DFT results

Compound; Space group; Case; Theory; Remark; E(α = 1 μm⁻¹) [eV]
KCuHfS3; Cmcm, orthorhombic; gap: HSE06, wavelength: 589, thickness: 500; r2SCAN with independent particles and HSE06's gap, where absorption reaches 1 per μm; by direct transitions alone, 0.07 eV above the indirect gap; 1.71
Ba5(BO3)3Br; C2221, orthorhombic; gap: HSE06, wavelength: 589, thickness: 500; r2SCAN with independent particles and HSE06's gap, where absorption reaches 1 per μm; by direct transitions alone, 0.77 eV above the indirect gap; 6.18